DFT results

| compound | space group | functional | result |
|---|---|---|---|
| CoOs(NH3)6(SCN)6 | #2 | r2SCAN+rVV10 | mean net atomic charge of Co from Bader analysis 1.31 e; mean net atomic charge of Os from Bader analysis 0.87 e; mean net atomic charge of C from Bader analysis 0.60 e; mean net atomic charge of N from Bader analysis -1.25 e; mean net atomic charge of H from Bader analysis 0.44 e; mean net atomic charge of S from Bader analysis 0.21 e |
| SrCaCo | #12 | r2SCAN+rVV10 | mean net atomic charge of Sr from Bader analysis 0.91 e; mean net atomic charge of Ca from Bader analysis 0.82 e; mean net atomic charge of Co from Bader analysis -1.73 e |
| Ba2PtSbN | #123 | r2SCAN+rVV10 | mean net atomic charge of Ba from Bader analysis 1.33 e; mean net atomic charge of Pt from Bader analysis -0.09 e; mean net atomic charge of Sb from Bader analysis -1.38 e; mean net atomic charge of N from Bader analysis -1.18 e |
| Mn3Pt | #194 | r²SCAN | mean net atomic charge of Mn from Bader analysis 0.54 e; mean net atomic charge of Pt from Bader analysis -1.63 e |
| double perovskite Ba2YBiO6 | - | r²SCAN | mean net atomic charge of Ba from Bader analysis 1.60 e; mean net atomic charge of Y from Bader analysis 2.21 e; mean net atomic charge of Bi from Bader analysis 2.62 e; mean net atomic charge of O from Bader analysis -1.34 e |
| Y2PdCu3Ge4 | #115 | r²SCAN | mean net atomic charge of Y from Bader analysis 1.74 e; mean net atomic charge of Pd from Bader analysis -0.75 e; mean net atomic charge of Cu from Bader analysis -0.33 e; mean net atomic charge of Ge from Bader analysis -0.44 e |
| AgP2Se6 | #15 | r2SCAN+rVV10 | mean net atomic charge of Ag from Bader analysis 0.35 e; mean net atomic charge of P from Bader analysis 0.48 e; mean net atomic charge of Se from Bader analysis -0.22 e |
| Mn2PdZn9 | #12 | r²SCAN | mean net atomic charge of Mn from Bader analysis 0.48 e; mean net atomic charge of Pd from Bader analysis -0.74 e; mean net atomic charge of Zn from Bader analysis -0.02 e |
| YbIn | #221 | r²SCAN | mean net atomic charge of Yb from Bader analysis 1.23 e; mean net atomic charge of In from Bader analysis -1.23 e |
| PtSi | P63/mmc | r²SCAN | mean net atomic charge of Pt from Bader analysis -1.04 e; mean net atomic charge of Si from Bader analysis 1.04 e |
| Mg2Ir2B | #71 | r²SCAN | mean net atomic charge of Mg from Bader analysis 1.60 e; mean net atomic charge of Ir from Bader analysis -1.65 e; mean net atomic charge of B from Bader analysis 0.11 e |
| CsKMoF6 | #163 | r2SCAN+U | mean net atomic charge of Cs from Bader analysis 0.95 e; mean net atomic charge of K from Bader analysis 0.91 e; mean net atomic charge of Mo from Bader analysis 2.62 e; mean net atomic charge of F from Bader analysis -0.75 e |
| Tl3CrPu2Se6 | #12 | r2SCAN+rVV10 | mean net atomic charge of Tl from Bader analysis 0.55 e; mean net atomic charge of Cr from Bader analysis 1.28 e; mean net atomic charge of Pu from Bader analysis 1.70 e; mean net atomic charge of Se from Bader analysis -1.05 e |
| CuAg3Au2 | #2 | r²SCAN | mean net atomic charge of Cu from Bader analysis 0.27 e; mean net atomic charge of Ag from Bader analysis 0.10 e; mean net atomic charge of Au from Bader analysis -0.29 e |
| Ba8Sb4H2O | #139 | r2SCAN+rVV10 | mean net atomic charge of Ba from Bader analysis 1.31 e; mean net atomic charge of Sb from Bader analysis -1.88 e; mean net atomic charge of O from Bader analysis -1.48 e; mean net atomic charge of H from Bader analysis -0.73 e |
| SrY3V4O16 | #115 | r²SCAN | mean net atomic charge of Sr from Bader analysis 1.65 e; mean net atomic charge of Y from Bader analysis 2.32 e; mean net atomic charge of V from Bader analysis 2.26 e; mean net atomic charge of O from Bader analysis -1.10 e |
| CrAl3 | #139 | r²SCAN | mean net atomic charge of Cr from Bader analysis -0.24 e; mean net atomic charge of Al from Bader analysis 0.08 e |
| C8H14O10S2 | P21 | r2SCAN+rVV10 | mean net atomic charge of C from Bader analysis 0.45 e; mean net atomic charge of H from Bader analysis 0.18 e; mean net atomic charge of O from Bader analysis -1.27 e; mean net atomic charge of S from Bader analysis 3.25 e |
| DyRhGe | Pnma | r²SCAN | mean net atomic charge of Dy from Bader analysis 1.57 e; mean net atomic charge of Rh from Bader analysis -1.04 e; mean net atomic charge of Ge from Bader analysis -0.53 e |
| Sr3Cu2In9 | #71 | r²SCAN | mean net atomic charge of Sr from Bader analysis 1.34 e; mean net atomic charge of Cu from Bader analysis -0.36 e; mean net atomic charge of In from Bader analysis -0.37 e |
| Hf3Ti2Ge3 | #193 | r²SCAN | mean net atomic charge of Hf from Bader analysis 1.15 e; mean net atomic charge of Ti from Bader analysis 1.08 e; mean net atomic charge of Ge from Bader analysis -1.87 e |
| Ba4SrPa3O12 | Im-3m | r²SCAN | mean net atomic charge of Ba from Bader analysis 1.60 e; mean net atomic charge of Sr from Bader analysis 1.58 e; mean net atomic charge of Pa from Bader analysis 2.79 e; mean net atomic charge of O from Bader analysis -1.36 e |
| C16H32N2O9 | #5 | r2SCAN+rVV10 | mean net atomic charge of C from Bader analysis 0.37 e; mean net atomic charge of H from Bader analysis 0.22 e; mean net atomic charge of O from Bader analysis -1.21 e; mean net atomic charge of N from Bader analysis -1.05 e |
| Yb2W2C3 | #12 | r²SCAN | mean net atomic charge of Yb from Bader analysis 1.52 e; mean net atomic charge of W from Bader analysis 1.09 e; mean net atomic charge of C from Bader analysis -1.74 e |